Computed values

crystal & symmetry & theory & result \\
\hline
Ge2OsRuSi & Pbcn & hybrid DFT (HSE06) & calculated minimum direct band gap 1.01 eV; calculated band gap with SOC 0.97 eV \\
HfTa2Te2 & I4mm & r²SCAN+rVV10 & E_form -0.5 eV per atom \\
ClOTi & Pmmn & rev-vdW-DF2 & net spin moment 0.0 μB/atom \\
SrTiCl6 & P1 & hybrid DFT (HSE06) & calculated minimum direct band gap 3.45 eV \\
RaBiO2Br & I41/amd & DD-r²SCANH with spin-orbit coupling & calculated band gap 4.8 eV \\
Bi2Fr2Sn & Ibam & G0W0 from r²SCAN (with r²SCAN's spin-orbit coupling added) & calculated minimum direct band gap (G0W0+SOC) 0.58 eV; calculated minimum direct gap minus fundamental gap from G0W0 with spin-orbit coupling 0.03 eV \\
AsInTeZn & Pmn2_1 & hybrid DFT (HSE06) & calculated band gap 1.2 eV \\
Ca5I12Na2 & C2/m & DFT (r2SCAN) & D_calc 3.74 g cm⁻³; energy above the convex hull of competing phases 28 meV/atom; E_coh 3.21 eV per atom \\